First-principles data

## Sc₄Pd₂Zn (#166)
r²SCAN results
width of the hyperbolic region: 0.00 eV
avg. Im ε_inter for λ from 800 to 2500 nm: 40

## Y₂CuN (#63)
r²SCAN results
4d-projected electron count per Y site in the occupied bands: 1.9
occupied Y 4d band center relative to the Fermi level: -2.50 eV
3d-projected electron count per Cu site in the occupied bands: 9.7
occupied Cu 3d band center relative to the Fermi level: -3.17 eV
2p-projected electron count per N site in the occupied bands: 4.1
occupied N 2p band center relative to the Fermi level: -3.55 eV

## Mg₅Ag₆Zn (#71)
r²SCAN results
reflectance trough wavelength: 630 nm
minimum reflectance of the dip: 59 %

## Y₂Ga₃Si (#25)
r²SCAN results
Y 4d partial density of states at the Fermi level per eV per Y atom: 0.58
Ga 4s partial density of states at the Fermi level per eV per Ga atom: 0.011
Ga 4p partial density of states at the Fermi level per eV per Ga atom: 0.13
Si 3p partial density of states at the Fermi level per eV per Si atom: 0.10

## RbHoSe₂ (#166)
r²SCAN+rVV10 results
remark: 4f levels left out
theoretical minimum direct band gap: 3.05 eV

## YSc₅Au₆ (#71)
r²SCAN results
L* value: 66
a* (CIELAB colour): 15
b* coordinate in CIELAB colour space: 11
C*: 18

## SrAl₂SnS₆ (#15)
r²SCAN+rVV10 results
conduction-band effective mass along the [101̄] axis: 0.23 m0
electron effective mass at 23° from the normal to the ab plane: 0.43 m0
conduction-band effective mass along b: 0.54 m0

## Sc₂BiS (#166)
r²SCAN results
plasma energy: 3.62 eV
RMS Fermi velocity: 4.58 ×10⁵ m/s
electrical resistivity times electron MFP: 17.6 ×10⁻¹⁶ Ω m²
lowest Drude plasma frequency: 2.28 eV
highest plasma frequency ωp in any direction: 4.13 eV
electrical resistivity times electron mean free path (ρ·λ) for transport along the best axis: 13.7 ×10⁻¹⁶ Ω m²

## Na₂CuSbS₃ (#14)
r²SCAN results
me* (DOS): 0.74 m0
Nc at 300 K: 1.6e+19 cm⁻³
CB1–CB2 separation: 0.00 eV
hole effective mass mh*: 1.4 m0
valence-band density-of-states effective mass: 4.2 m0
VB effective density of states at 300 K: 2.2e+20 cm⁻³

## C₅H₅F₃N₂O₃ (#14)
r²SCAN+rVV10 results
ΔE_hull: 155 meV atom⁻¹
cohesive energy of the solid: 4.81 eV per atom
calculated density: 1.92 g/cm3

## YRuIrB₂ (#119)
r²SCAN results
cell volume per atom: 14.4 A^3/atom

## K₃CeCl₆ (#148)
r²SCAN+U results
ΔE_hull: 39 meV atom⁻¹
calculated density: 2.24 g/cm3

## BaCa₂ZnO₄ (#63)
r²SCAN results
elastic stiffness constant C44: 39.4 GPa
elastic stiffness constant C55: 58.8 GPa
elastic stiffness constant C66: 60.9 GPa

## Sr₂SnBiAs (#11)
r²SCAN+rVV10 results
⟨V_Bader⟩(Sr): 22.1 Å^3
⟨V_Bader⟩(Sn): 38.5 Å^3
⟨V_Bader⟩(Bi): 49.0 Å^3
⟨V_Bader⟩(As): 42.2 Å^3

## ordered Mn₂In₂Se₂.₅S₂.₅ (#8)
r²SCAN+rVV10 results
elastic stiffness constant C44: 25.2 GPa
elastic stiffness constant C55: 14.4 GPa
elastic stiffness constant C66: 9.5 GPa
elastic stiffness constant C15: 2.7 GPa
elastic stiffness constant C25: -0.4 GPa
elastic stiffness constant C35: -11.8 GPa

## BiCuSe3 (C2/m)
r²SCAN+rVV10 results
maximum ρλ over the transport axes: 183 ×10⁻¹⁶ Ω m²

## Ca₅Ag₂Sn₅ (#12)
r²SCAN results
avg. Im ε_inter for λ from 800 to 2500 nm: 20

## LaIrSn (P-62m)
r²SCAN results
avg. Im ε_inter for λ from 800 to 2500 nm: 22

## Ac₂Ge₂O₇ (#1)
r²SCAN results
ΔE_hull: 0.0 meV atom⁻¹
cohesive energy of the solid: 5.97 eV per atom
calculated density: 7.00 g/cm3
E_form (SOC): -2.813 eV per atom

## MgNiIn (Fddd)
r²SCAN results
N(EF): 0.25 per eV per atom

## MoNi2Rh6 (C2/m)
HSE06 results
theoretical band gap: 0.00 eV

## Eu₃HgO (#221)
r²SCAN+rVV10 results
L* value: 73
a* (CIELAB colour): -7
b* coordinate in CIELAB colour space: 6
C*: 9

## RhCu5Al6 (Cmmm)
r²SCAN results
modulus of rigidity (G): 62.8 GPa
modulus of elasticity: 165 GPa
Poisson's coefficient ν: 0.32
calculated density: 6.23 g/cm3
inverse volume compressibility: 149 GPa
universal anisotropy: 3.3

## MgCuSi (Imm2)
r²SCAN results
formation energy per atom: -0.13 eV per atom